Calculated properties

With RPBE ΔSCF on r2SCAN+rVV10 geometries, we obtain for a surface Cu atom (bonded to 8 Cu, and to Cl and Si of the adsorbate; 0.1 Å above the adsorbate-free surface's top heavy atom; one of 2 alike) beside reacted SiHCl3 (split into Cl2HSi (on Cu) and Cl (on Cu)) on pristine Cu(100) (coverage 0.99 per nm²) (remark: its lab check passed, but had no case like this; other products may be lower) a Cu 2p3/2 BE (vs. EF, one-point calibration to experiment) of 932.65 eV and a XPS chemical shift of Cu 2p3/2 from the substrate component of -0.16 eV.